DFT results

amorphous mixed oxide of indium, gallium and zinc in the atomic proportions 4:1:1, O atom (neighbours Ga at 1.88 Å (which has 5 O), Zn at 1.92 Å (4 O), In at 2.07 Å (5 O)), defect-free, quenched sample 5, rearranged to a lower form, 1 eV broadening, energy scale calibrated to ZnO's measured peak by r2SCAN with a full core hole (remark: such values missed their lab check; a learned potential made the glass) -> oxygen K-edge photoabsorption onset (defined by σ reaching 0.25 Mb) 531.68 eV, O K-edge XAS centroid (528–548 eV) 538.89 eV, energy of the 1st of 4 peaks in the oxygen K-edge X-ray absorption spectrum 534.5 eV, absorption peak position E$_{peak}$ at the O K edge (peak 2 of 4) 540.0 eV, oxygen K-edge NEXAFS peak position (3rd peak out of 4) 543.1 eV, O K-edge XAS peak position (4th of 4 peaks) 545.2 eV
monoclinic HfO$_2$ (space group P2$_1$/c), vanadium dopant on a Hf site, charge -1, spin 1, about C1 symmetry, nucleus: Hf with 7 O at 2.04 to 2.25 Å, 3.4 Å from the atom with the most spin by r2SCAN on HSE06 geometries -> atomic spin population (Voronoi partitioning) 0.001 electrons
cubic AsB (space group F-43m), P substituting for B at the As core of a 30° Shockley partial, Burgers vector 1/6⟨112⟩, line along ⟨110⟩, glide plane (111), core structure: glide set, with its core atoms paired along the line, one defect per 13.5 Å of line by DFT-r2SCAN (remark: this method missed its lab check in Si) -> E$_b$ to the dislocation (q = +1, E$_b$ > 0 attractive) 1.04 eV, E$_b$ to the dislocation (q = 0, E$_b$ > 0 attractive) 1.85 eV
CaF2 (space group Fm-3m), interstitial Pt by DFT-HSE06 -> minimum Pt–F interatomic distance in charge state +2 2.01 Å, minimum Pt–F interatomic distance in charge state +1 2.24 Å, minimum Pt–F interatomic distance in charge state 0 1.98 Å, minimum Pt–Ca interatomic distance in charge state -2 2.51 Å
amorphous Ga-Zn oxide (Ga:Zn = 1:1), 13 O atoms (those within 4 Å of the defect) at an O vacancy (charge +2; the missing O was bonded to 1 Ga and 3 Zn; nearest metals Ga at 2.1 Å, Zn at 2.7 Å, Zn at 2.8 Å, Zn at 2.9 Å and Ga at 3.2 Å) by DFT-r2SCAN (remark: not checked against measurements; a learned potential made the glass; includes a lasting rearrangement of the glass; without the cell's charged background, about 0.2 eV higher per unit of positive charge) -> average O 1s XPS binding-energy shift (initial-state approximation, referenced to the same atoms without the defect) 0.12 eV
amorphous In-Zn-O with In:Zn = 1:1, O atom (bonded to 1 In and 2 Zn at 1.87 to 2.04 Å), defect-free, quenched sample 7 by DFT-r2SCAN (remark: such values missed their lab check; a learned potential made the glass) -> ¹⁷O quadrupolar coupling constant C_Q 3.49 MHz, electric field gradient asymmetry parameter 0.76
hydroxylated MgO(111), with 13.1 bridging OH per nm², surface O atom (bonded to H, and to C of the adsorbate; donating an H bond to F; 2.4 Å above the adsorbate-free surface's top heavy atom) beside reacted CF2 (split into CHFO (with OH from the slab, with no bond to the surface) and F (on Mg)), coverage 1.09 per nm² by r2SCAN on r2SCAN+rVV10 geometries (remark: other products may be lower) -> ground-state q$_{Bader}$(O) -1.29 e
Zn2SnO4 (space group P4122), Si on Sn's site by r2SCAN with HSE06 band edges (remark: a further charge may be stable) -> sole stable charge state 0.00 e